First-principles data

- Ir(111) with a quarter monolayer of O adsorbed at fcc hollows in a (2×2) pattern, C atom (bonded to 4 C) of intact adsorbed dicobalt hexacarbonyl tert-butylacetylene, coverage 0.98 per nm²: r²SCAN on r²SCAN+rVV10 geometries (remark: at best metastable, as a reacted form is lower) Bader charge of C (ground state) 0.12 e, Bader charge of C (with the core hole, counting its charge) -0.97 e, adsorbate's gain of Bader electrons with the core hole (which overstates the charge transfer) 0.61
- (0001) surface of β-Si3N4 with NH2 and NH coverages of 6.0 and 6.0 nm⁻², C atom (in C9H21O3Ti; bonded to 3 H and C; one of 6 alike) of the adsorbed product of the step N-H* + Ti(OiPr)4 → N-Ti(OiPr)3* + iPrOH, coverage 0.67 per nm²: r²SCAN on r²SCAN+rVV10 geometries (remark: the product may have lower forms) Bader charge of C (ground state) -0.01 e, Bader charge of C (with the core hole, counting its charge) -1.11 e, adsorbate's gain of Bader electrons with the core hole (which overstates the charge transfer) 0.11, range of the initial-state C 1s shifts over the like atoms (highest less lowest) 0.07 eV
- O(2×2)/Ru(0001) surface with hcp-site O at 1/4 ML coverage, C atom (bonded to 3 C and Ru; one of 3 alike) of intact adsorbed (2,4-dimethylpentadienyl)(ethylcyclopentadienyl)ruthenium, coverage 0.99 per nm²: r²SCAN on r²SCAN+rVV10 geometries Bader charge of C (ground state) -0.09 e, Bader charge of C (with the core hole, counting its charge) -1.21 e, adsorbate's gain of Bader electrons with the core hole (which overstates the charge transfer) 0.73, range of the initial-state C 1s shifts over the like atoms (highest less lowest) 0.15 eV
- bare CoSi2(111), ending in a Si-Co-Si trilayer, C atom (bonded to F, and to 3 Si of the surface) of intact adsorbed CF, coverage 0.91 per nm²: r²SCAN on r²SCAN+rVV10 geometries (remark: at best metastable, as a reacted form is lower; a bond of the surface opens) Bader charge of C (ground state) -1.10 e, Bader charge of C (with the core hole, counting its charge) -1.20 e, adsorbate's gain of Bader electrons with the core hole (which overstates the charge transfer) 0.82